Simulation summary

According to PET-OMat-S+D3(BJ) (machine-learned potential), Hg₃Al₃S₃IBr₂ (P31m) (remark: doubtful: the cell and its end members may not have kept one structure) has an energy of mixing from HgAlSBr and HgAlSI in the P3m1 structure of -4.551 meV/atom.